First-principles data

Crystal; Space group; Theory; Remark; v_L (polycrystal) [km/s]; Transverse wave speed c_T in a polycrystalline solid [km/s]; θ_D from the mean sound velocity [K]
Al2Hf; Fd-3m, #227; PET-OMat-S (machine-learned potential); -; 5.588; 3.370; 428.6
ordered Si0.5Ge0.5; P63/mmc, #194; PW91; -; 4.840; 2.400; 302.8
antiperovskite PbSr3O; Pm-3m, #221; MACE-MPA-0 (machine-learned potential); -; 3.937; 2.414; 261.4
RuNiAl2; Fm-3m; MACE-MPA-0 (machine-learned potential); -; 6.756; 3.609; 513.5
Al3P2As; Imm2; DFT (PBEsol); -; 7.018; 3.917; 469.0
FeTiSr2O6; Fm-3m, #225; DFT (PBEsol); doubtful; 7.872; 4.570; 678.1
ordered RuGe0.5Si0.5; Fm-3m, #225; SevenNet-l3i5 (machine-learned potential); -; 5.536; 1.812; 259.0
ordered PbHf0.5Ti0.5O3; R3m, #160; DFT (PBEsol); -; 4.658; 2.172; 308.8